Calculated properties

a-InGaZnO4, O atom (bonded to 1 In, 1 Ga and 1 Zn; 3.19 Å from the defect) at interstitial H (charge -1; as a hydroxyl; nearest metals Ga at 2.4 Å, Zn at 2.7 Å, In at 2.7 Å, Ga at 2.9 Å and Ga at 3.0 Å) by DFT (r2SCAN) (remark: such values missed their lab check; a learned potential made the glass; metals trap two of the electrons, and in HSE06 such forms are almost never as stable as charge +1; includes a lasting rearrangement of the glass; the sign means little, as η is near 1) -> ¹⁷O quadrupole coupling constant (C_Q) 4.37 MHz, quadrupolar asymmetry 0.95